Calculated properties

compound, symmetry, method, r2SCAN superconducting transition temperature from isotropic Eliashberg theory [K]
In3ZnSr, I4mm, isotropic Eliashberg theory in r2SCAN, 0.0
SrPtIn3, I4mm, isotropic Eliashberg theory in r2SCAN, 0.5